First-principles data

Q: What does DFT-PBEsol give for the band of the O-H stretch of hydrogen-bonded OH bonded to Hf and Si (one mode per cell) at the reacting site after the step O-HfCl3* + H2 → O-HfHCl2* + HCl (earlier: HfCl4 binds at O-H and loses Cl as HCl) on OH-terminated α-cristobalite SiO2(101) with 4.9 single Si-OH groups per nm² (supercell cross-section 1.6 nm²) (remark: not checked against measurements; the product may have lower forms; rough, from few k-points)?
A: The sum of the two in-plane components of the infrared intensity per cell is 770 km/mol.

Task: estimate the optB88-vdW//rev-vdW-DF2 result for the reaction Ti(N(CH3)2)2Cl2* → Ti(N(CH3)2)2Cl* + Cl* on Si/Ti-terminated Ti5Si3(0001) (remark: this method puts whole depositions too far uphill; the program warned about an electronic state).
Answer: ΔE_rxn (species adsorbed separately) -1.29 eV

Task: estimate the transition-state theory with Eckart tunneling on r²SCAN-D4//ωB97X-D3(BJ) result for the homogeneous gas-phase protolytic reaction between ZrCl4 and PH3 producing Zr(PH2)Cl3 and HCl (remark: the same calculation in ωB97M-V missed its lab check on rates).
Answer: log10 of the bimolecular rate constant in cm³/(molecule·s) at 100 °C (high-pressure limit) -31.3, log10 of the bimolecular rate constant in cm³/(molecule·s) at 200 °C (high-pressure limit) -27.3, log10 of the bimolecular rate constant in cm³/(molecule·s) at 300 °C (high-pressure limit) -24.6 and log10 of the bimolecular rate constant in cm³/(molecule·s) at 400 °C (high-pressure limit) -22.7

Q: What does TASK on r²SCAN geometries give for rutile GeO2 (P42/mnm) doped with Mo on 4.17% of the Ge sites (1.5×10²¹ cm⁻³) (neutral dopants arranged periodically, fixed undoped r2SCAN cell, without spin-orbit interaction) (remark: not checked against measurements; one dopant per cell can't show mixed charge states)?
A: The free carriers per dopant in the host bands is 0.00.

Task: estimate the LAK on r²SCAN geometries result for an O atom (bonded to 3 Ga; 3.63 Å from the defect) at interstitial H (charge +1; as a hydroxyl; nearest metals Ga at 2.4 Å, Ga at 2.4 Å, Ga at 2.6 Å, Ga at 2.7 Å and Ga at 3.4 Å) in amorphous Ga2O3 (a-Ga2O3) (remark: such values missed their lab check; a learned potential made the glass).
Answer: ¹⁷O NMR quadrupolar coupling parameter C_Q 6.72 MHz

Q: What does RPBE on r²SCAN+rVV10 geometries give for the TiN/Al0.67Sc0.33N/TiN stack in short circuit ((0001)-oriented wurtzite film, Ti-terminated (111) electrodes) (8 cation monolayers, minority cation in zigzag chains, rock-salt TiN adapted to the film's in-plane lattice, sharp single-domain model, top contact with its interfacial metal plane replaced by Ru, polarization pointing from the top interface toward the bottom) (remark: not checked against measurements; the electrode is strained by up to 5.6%; an electrode reconstructed)?
A: The through-thickness electric field in the film (positive along P, negative against it) is -0.2 MV/cm.

Q: What does r²SCAN molecular dynamics give for the recoil ejection of Zr from the surface of bare (-111)-oriented monoclinic ZrO2 surface (kick along the outward normal to the Zr atom, which has 6 Zr-O bonds to the surface and lies 0.90 Å below the highest atom, 1.33 nm² cell at 0 K, one trajectory after a recoil of 18.23 eV, the departing fragment being the kicked atoms with any ligands that hung on them, less any that have broken away)?
A: The F_restore on the departing fragment, t = 8.68 fs is 5.58 eV/Å, the F_restore on the departing fragment, t = 18.25 fs is 6.32 eV/Å, the F_restore on the departing fragment, t = 27.19 fs is 7.00 eV/Å, the F_restore on the departing fragment, t = 39.89 fs is 6.77 eV/Å, the F_restore on the departing fragment, t = 55.11 fs is 6.33 eV/Å and the F_restore on the departing fragment, t = 77.9 fs is -3.38 eV/Å.

Task: estimate the r²SCAN + T-matrix and Boltzmann transport result for P on Zn's site in ZnTe in F-43m (charge +1, no free-carrier scattering, 1e20 defects/cm³) (remark: this method missed its lab check on dopants that give free carriers; the defect's scattering is probably a little low).
Answer: relative decrease in lattice thermal conductivity κ_L at 300 K 59 % and 1/κ_defective − 1/κ_pristine at 300 K 80 m K/kW

Task: estimate the transition-state theory with Eckart tunneling on PBE0-D3(BJ)//ωB97X-D3(BJ) result for the gas-phase oxidative addition Rh(hfac)(CO) + N2H4 → Rh(hfac)(NH2)2(CO) (hfac: hexafluoroacetylacetonate) (remark: the same calculation in ωB97M-V missed its lab check on rates; spin-contaminated; may be far slower at low pressure; the pair may be trapped as a complex).
Answer: log10 of the bimolecular rate constant in cm³/(molecule·s) at 100 °C (high-pressure limit) -17.9, log10 of the bimolecular rate constant in cm³/(molecule·s) at 200 °C (high-pressure limit) -17.2, log10 of the bimolecular rate constant in cm³/(molecule·s) at 300 °C (high-pressure limit) -16.7 and log10 of the bimolecular rate constant in cm³/(molecule·s) at 400 °C (high-pressure limit) -16.3

Q: What does HSE06 ΔSCF on r²SCAN geometries give for germanium at the aluminum position adjacent to a vacancy on the nitrogen sublattice in wurtzite AlN (charge -2, atom: N with 3 Al at 1.87 to 1.88 Å and 1 Ge at 2.34 Å, 1.8 Å from the defect) (remark: such values missed their lab check)?
A: The N 1s binding energy shift with respect to the pristine bulk is -1.62 eV.

Q: What does DFT-HSE06 give for magnesium at the aluminum position adjacent to magnesium at the aluminum position in alpha-Al2O3 in R-3c (most stable configuration of each charge state) (remark: the spin is unsure; the supercell may bias an open shell's anisotropy; it may have changed its form; not checked against measurements)?
A: The Fermi level above E_V at which the stable charge state changes between +1 and 0, with -2% biaxial strain in the (001) plane is 0.137 eV and the Fermi level above E_V at which the stable charge state changes between +1 and 0, with +2% biaxial strain in the (001) plane is 0.151 eV.

Q: What does harmonic transition-state theory on optB88-vdW//rev-vdW-DF2 give for the reaction AlH(CH3)2* → AlH(CH3)* + CH3* on Al-terminated γ-TiAl(110) precovered with 8.8 Cl per nm² (cell cross-section 1.37 nm^2) (remark: the same calculation in rev-vdW-DF2 missed its lab check on clean surfaces' barriers; the layer has a lower arrangement that the search missed; the surface itself rearranges; counts from the reactant's rearranged layer; the top may be too high, as its layer is in a higher form than the reactant's; the search may have missed a lower arrangement of the layer; may include a further rebuilding of the surface; the layer is metastable)?
A: The log10 γ (reaction probability per gas-phase collision with the surface, no blocking by the layer, 300 °C) is -0.5.